Simulation summary

Task: estimate the optB86b-vdW result for PTe2Zr2 [R-3m].
Answer: formation energy -1.16 eV per atom

Task: estimate the DFT-r2SCAN result for B2NiTa2 [Immm].
Answer: formation energy -0.73 eV per atom

Q: What does DFT-r2SCAN give for spinel Ga2O4Zn?
A: The formation energy is -2.01 eV per atom.

Q: What does DFT-HSE06 give for La5RuTe4 [I4/m]?
A: The formation energy is -1.52 eV per atom.

Q: What does r2SCANh give for GaInO4Zn [R3m]?
A: The formation energy is -1.90 eV per atom.

Task: estimate the DFT-r2SCAN result for Ba2CF2N2 [Cmce].
Answer: formation energy -2.33 eV per atom

Task: estimate the DFT-HSE06 result for rock-salt BaO [Fm-3m].
Answer: formation energy -2.56 eV per atom
As measured, it has a formation enthalpy of -553.5 kJ/mol (NaCl type, 298 K).

Q: What does r2SCAN+rVV10 give for Na8Cd [I4/mmm]?
A: The formation energy is 0.00 eV per atom.

Q: What does DFT-r2SCAN give for Co3Fe2Ga [P-3m1]?
A: The formation energy is -0.25 eV per atom.

Q: What does r2SCAN+U give for B4NbNi11O20 [Pmc21]?
A: The formation energy is -1.81 eV per atom.

Task: estimate the DFT-r2SCAN result for FeIr5 [Cmmm].
Answer: formation energy -0.05 eV per atom

Task: estimate the DFT-HSE06 result for CdMg3S4 [Pmn21].
Answer: formation energy -1.38 eV per atom

Task: estimate the r2SCAN+U result for Bi2FeNaO6 [R3].
Answer: formation energy -1.43 eV per atom

Q: What does DFT-r2SCAN give for rock-salt HoSe [Fm-3m]?
A: The formation energy is -1.99 eV per atom.

Q: What does r2SCAN+rVV10 give for Y2SiTe [R-3m]?
A: The formation energy is -1.31 eV per atom.

Task: estimate the DFT-r2SCAN result for Al2InN3 [Cmc21].
Answer: formation energy -1.11 eV per atom